Computed values

r2SCAN+rVV10 gives (001)-oriented polar orthorhombic Hf₀.₅Zr₀.₅O₂ (space group Pca2_1) between short-circuited tantalum-terminated TaN(111) electrodes (8 cation planes thick, ordered alloy, rock-salt TaN strained to fit the film, abrupt single-domain model, polarization counted from cubic fluorite, with 1 O added for each outermost cation at its top interface, polarized toward the top interface, at the interface that the polarization points away from) (remark: not checked against measurements; an electrode reconstructed) a N_contacts/A for O(film)–Ta(electrode) of 22.7 per nm², a length of the shortest contact between oxygen in the film and tantalum in the electrode of 2.11 Å, a mean contact distance between the film's oxygen and the electrode's tantalum atoms of 2.18 Å, a N_contacts/A for Hf(film)–Ta(electrode) of 13.9 per nm², a length of the shortest contact between hafnium in the film and tantalum in the electrode of 2.93 Å and a mean contact distance between the film's hafnium and the electrode's tantalum atoms of 3.51 Å. r2SCAN molecular dynamics gives one impact of a neutral 50 eV Ar atom on Mo(110), with half a layer of O in threefold hollows (2×1) (incident at 30° from the normal, on a line that passes 0.18 Å from Mo at the top and 1.82 Å from O 1.1 Å above the top, slab at 0 K, depths below the host's highest atom, negative above it) (remark: one trajectory, not a mean) a kinetic energy (KE) of the bombarding particle after 24.7 fs of 5.48 eV, a kinetic energy (KE) of the bombarding particle after 35.4 fs of 10.25 eV, a kinetic energy (KE) of the bombarding particle after 45.3 fs of 11.56 eV, a kinetic energy (KE) of the bombarding particle after 54 fs of 11.77 eV, a kinetic energy (KE) of the bombarding particle after 62.6 fs of 11.80 eV and a kinetic energy (KE) of the bombarding particle after 71.2 fs of 11.78 eV. r2SCAN on HSE06 geometries predicts that In on P's site in zinc-blende InP in F-43m (charge 0, spin 1, about C3v symmetry, nucleus: In with 4 In at 2.65 to 2.79 Å, part of the defect and with the most spin) (remark: the isotropic part lacks core polarization; in a test radical the isotropic part was over 25% off the all-electron value) has an isotropic hyperfine coupling constant a_iso for ¹¹⁵In of -211 MHz and a ¹¹⁵In anisotropic HF coupling A_aniso (A∥ = A_iso + 2A_aniso) of -72.5 MHz. DFT-r2SCAN gives the N_{O}-F_{O} complex in zircon-type HfSiO₄ (most stable configuration of each charge state) (remark: not checked against measurements) a minimum principal component of the elastic dipole tensor for q = 0 (positive = expansive) of 1.6 eV, an intermediate eigenvalue of the elastic dipole tensor in charge state 0 (positive for lattice expansion) of 2.6 eV and a highest principal component of the elastic dipole tensor, P_max (charge state 0, positive for expansion of the host) of 9.3 eV.